Calculations on neutral F in an interstitial position (F_i) in orthorhombic Pb2SeTe (Pmmn) (32-atom cell, from the pure elements) with r2SCAN meta-GGA yield a formation energy of -2.18 eV.

Calculations on the neutral Ba vacancy (Vac_Ba) in monoclinic BaTiV2O8 (C2/m) (48-atom cell, from the pure elements) with BEEF-vdW (remark: doubtful: it includes the strain energy of another functional's geometry) yield a formation energy of 10.84 eV.

With HSE06 hybrid DFT, we obtain for the (101) surface of tetragonal IrPtSn4 (P4/mmm) (14.8 Å film) (remark: doubtful: it includes the strain energy of another functional's geometry) a surface energy of 0.74 J/m2.

Calculations on neutral H in an interstitial position (H_i) in monoclinic Pb4SnS4Se (C2/m) (30-atom cell) with WC yield a computed gap between filled and empty levels of 0.000 eV.

Calculations on a neutral Ga-on-Al antisite (site 3 of 7) in GaAl7As4Sb4 (R3m) (48-atom cell) with M05-2X yield a computed widest gap near the Fermi level of 3.225 eV and a computed gap between filled and empty levels of 3.225 eV.

With r2SCAN+SOC, we obtain for Au incorporated on the Pd sublattice (Au_Pd) in CsCl-type ScPd (1 in 16) a substitution energy of 0.04 eV.

Calculations on the (11-20) surface of hexagonal Ba2Zn2SiSn (P-6m2) (6.7 Å film) with DFT (PBEsol) yield a work function of 3.37 eV.

Calculations on TlSbO4 (Cmmm) with MACE-MPA-0 (machine-learned potential) yield a formation energy of -1.23 eV/atom.

Calculations on orthorhombic NiAg11Sn4 (Pmm2) with r2SCAN+SOC yield a density of states within about 0.4 eV of the Fermi level of 0.326 states/eV per atom.

With DFT (PBEsol), we obtain for Mn incorporated on the Mo sublattice (Mn_Mo) (site 1 of 2) in rhombohedral Mo2GaC (R3m) (12.5% Mn) a density of states within about 0.4 eV of the Fermi level of 0.551 states/eV per atom, a spin polarisation near the Fermi level of 1.78 %, a net spin moment of the cell of 2.408 μB and a largest spin moment on one atom of 2.211 μB.

Calculations on the (001) surface of Au2Al (Pnma) (13.3 Å film) with DFT-LDA yield a density of states within about 0.2 eV of the Fermi level of 0.304 states/eV per atom.

With DFT (PBEsol), we obtain for trigonal Sc2Hf3N4 (P-3m1) a bulk modulus of 211 GPa.